Computed values

Within r²SCAN, TiNb2C2 in #166 is found to have a formation energy from the elements of -0.77 eV atom⁻¹.